Simulation summary

the intermediate in the aqueous cleavage of the W-O bond of WO2(OH)-OWO2OH (a cluster model of WO3) by HF with H3O⁺, 3 further explicit waters, etchant at 1 mol/L, its parts already together, a path on which the metal first binds the new group; at this point: with the bond whole and a new group other than water on the metal by ωB97M-V/SMD//B3LYP-D4 -> Wiberg bond index of the W–O bond to the leaving group 0.71, q_IAO(central W) 2.11 e, net atomic charge of the leaving O from IAO population analysis -0.79 e, bond order (Wiberg) of the new W–F linkage 0.61
third transition state of the W-O bond rupture mechanism in the wet etching of WO3 by aqueous HF2⁻ (cluster model WO2(OH)-OWO2OH), 1 further explicit water, etchant at 1 mol/L, a path on which the metal first binds the new group; at this point: W-O breaks by ωB97M-V/SMD//B3LYP-D4 -> Wiberg bond index of the W–O bond to the leaving group 0.03, q_IAO(central W) 2.17 e, net atomic charge of the leaving O from IAO population analysis -0.75 e